formula; case; theory; remark; result
HF* + O* → OH* + F* on Mo(110) predosed to 6.2 O per nm²; cell cross-section 1.12 nm^2; r2SCAN+rVV10//rev-vdW-DF2; not checked against measurements; reaction energy E_rxn, non-interacting separate adsorbates -0.80 eV
CH3C(C)CHC(CH)CH3 + O → CH3C(CH)CHC(C)CH2 + OH reaction with all species adsorbed on Ru(10-15); -; r2SCAN+rVV10//rev-vdW-DF2; not checked against measurements; reaction energy E_rxn, non-interacting separate adsorbates 0.12 eV
cleavage of adsorbed CH2CC into adsorbed CHCC and one H adatom on the Si-terminated (021) face of TiSi2 in the C49 structure (lattice constants ordered a < c < b); -; r2SCAN+rVV10//rev-vdW-DF2; not checked against measurements; reaction energy E_rxn, non-interacting separate adsorbates -0.24 eV
*C2H2 → *CHC + *H on CH3C*-precovered Rh(111), 4.0 CH3C* nm⁻²; cell cross-section 1.01 nm^2; rev-vdW-DF2; not checked against measurements; reaction energy E_rxn, non-interacting separate adsorbates 0.27 eV
uncovered Ir(111) surface; "reaction Cl* + AlMe2* → AlMe2Cl (ligand's removal by a reducing agent's fragment; following AlMe2Cl → AlMe2* + Cl*; the grafted Al is bonded to three Ir of the surface), periodic surface cell, 1.02 nm²"; rev-vdW-DF2//r2SCAN+rVV10; not checked against measurements; "reaction energy including product desorption 1.87 eV; pre-desorption reaction energy (to adsorbed products) -0.11 eV; desorption energy of the gas-phase product 1.98 eV"
amorphous SiO2 with 4.1 Si-CH3 per nm²; "reaction BuSH → SBu* + H* (by S-H scission, opening one of the surface's Si-O bonds; BuSH = butanethiol), 1.45 nm² cell"; HSE06-D3(BJ)//r2SCAN+rVV10; "not checked against measurements; may include the release of crowding strain; one patch of a glass that a learned potential made; the slab may have a lower form"; adsorbed-product state energy with respect to the isolated reactants -0.38 eV
bare Cu(111) slab; "reaction C2H3O2* → CH3* + CO2 at a full inhibitor layer of acetic acid (bound by AcOH → C2H3O2* + ½ H2; 6.7 per nm²), simulation cell cross-section 1.48 nm²"; rev-vdW-DF2//r2SCAN+rVV10; "r2SCAN+rVV10 missed its lab check on layers' densities and losses; the gaseous product is hardly bound there"; ΔE_rxn (adsorbed products) 2.38 eV
the reaction HI* + O* → OH* + I* on Al/Ni-terminated NiAl(110); -; rev-vdW-DF2; not checked against measurements; reaction energy E_rxn, non-interacting separate adsorbates -1.18 eV